Calculated properties

r²SCAN on r²SCAN+rVV10 geometries run on SiO2(101) (α-cristobalite, single SiOH: 4.9 nm⁻²), C atom (in a molecule with no bond to the surface; bonded to H and 2 C; one of 4 alike) of intact adsorbed benzotriazole, coverage 0.61 per nm² finished: ground-state Bader charge of C = 0.04 e, final-state partial charge on C from Bader analysis, including the charge of the core hole = -1.21 e, Bader electrons gained by the adsorbate upon core-hole creation (overestimates the charge transfer) = 0.06, CLS_max − CLS_min for C 1s over like atoms (initial state) = 0.22 eV